{"compound": "monoclinic ordered AlP0.8As0.2", "space_group": "Cm", "system": "(010) facet, 7.8-Å-thick slab", "method": "TM", "remark": "doubtful: it includes the strain energy of another functional's geometry", "surface energy [J/m²]": 0.98}
{"compound": "hexagonal MnPtGe", "space_group": "P-6m2", "system": "(11-20) facet, 6.4-Å-thick slab", "method": "MS-B86bl", "remark": "doubtful: it includes the strain energy of another functional's geometry", "surface energy [J/m²]": 1.29}